## sodium iodate (NaIO3) (Pnma, #62), (100) face, 12.8 Å film
PBEsol results
conduction band minimum below the vacuum level: 3.55 eV

## BeZn7Te8 (Amm2, #38), mercury replacing zinc (site 1 of 4), 1 in 14
DD-r2SCANH results
calculated largest energy gap near the Fermi level: 2.370 eV
calculated occupied-unoccupied gap: 2.370 eV

## Ir5Al6(001) surface (Immm, #71), 19.0 Å film
r2SCAN+rVV10 results
remark: doubtful: the k-mesh, or the interpolation on it, may be too coarse
workfunction: 4.88 eV

## Mg2LaAg (F-43m), neutral Mg-on-La antisite, 64-atom cell, from the pure elements
optB88-vdW results
remark: doubtful: it includes the strain energy of another functional's geometry
formation enthalpy: 1.17 eV

## paratellurite (tellurium dioxide), iridium replacing tellurium, 1 in 8
HSE06 results
cell length a: 4.966 angstrom
unit-cell parameter c: 7.118 angstrom
average of the 4 shortest interatomic distances from the doping site: 1.979 angstrom
volumetric strain based on volume per atom: -4.805 %

## Cs2NbSeCl5 (I4mm, #107)
HSE06 results
calculated lowest direct band-gap energy E_dir: 2.822 eV
hole eff. mass (directional harmonic avg.): 1.660 m_0

## NbVP (P31m, #157), neutral niobium-on-vanadium antisite defect, 27-atom cell
HSE06 results
electronic density of states near the Fermi level (within about 0.4 eV): 0.426 states/eV per atom

## Cr3CN(110) surface (Cmcm, #63), 5.3 Å film
HISS results
calculated bandgap energy: 0.00 eV